HSE06 gives Mg2Zn5Te7 (Imm2) a computed largest eigenvalue gap in the neighborhood of the Fermi level of 2.449 eV and a computed energy gap between occupied and unoccupied states of 2.449 eV.